Computed values

## Al5InAs2P4 [P1]
HSE06 results
remark: doubtful: it includes the strain energy of another functional's geometry
energy of mixing from Al5InP6 and Al5InAs6 in the Cm structure: 3.735 meV/atom